Simulation summary

* cubic Sc6Ir7Al16 (Fm-3m): r2SCAN μ0M 0.023 T, spin polarization ratio at the Fermi level 37 %
* triclinic NaV3O6 (P-1): r2SCAN+U μ0M 0.42 T
* monoclinic Na2MnScSe4 (P2/m): r2SCAN μ0M 0.26 T, spin polarization ratio at the Fermi level 100 %
* monoclinic Na3Sc2PuSe6 (C2/m): r2SCAN μ0M 0.20 T
* BaPdNpTe3 (P21/m): r2SCAN+rVV10 μ0M 0.22 T, spin polarization ratio at the Fermi level 31 %
* rhombohedral CaMn2SnO6 (R3): r2SCAN+U μ0M 0.80 T
* cubic MgNbFe4 (F-43m): r2SCAN μ0M 1.03 T, spin polarization ratio at the Fermi level 41 %
* orthorhombic VPd5Pt6 (Immm): r2SCAN μ0M 0.010 T, spin polarization ratio at the Fermi level 11 %
* tetragonal Fe3B (P42/n): r2SCAN μ0M 2.14 T, spin polarization ratio at the Fermi level -25 %; vs experiment: Fe3B (phase not stated): saturation magnetisation 1.6 T (298 K)
* Y2In (P-62m): r2SCAN μ0M 0.20 T, spin polarization ratio at the Fermi level 47 %
* monoclinic Am2O2I (C2/m): r2SCAN μ0M 1.34 T, spin polarization ratio at the Fermi level 100 %
* YSc2Ga2 (P4/mbm): r2SCAN μ0M 0.015 T, spin polarization ratio at the Fermi level -11 %
* rhombohedral ScNi9In2 (R-3m): r2SCAN μ0M 0.23 T, spin polarization ratio at the Fermi level -52 %
* cubic LiTl2MoF6 (Fm-3m): r2SCAN+U μ0M 0.24 T
* cubic CsK4Cu3F12 (Im-3): r2SCAN μ0M 0.066 T, spin polarization ratio at the Fermi level 100 %
* RbAgInF6 (C2): r2SCAN μ0M 0.067 T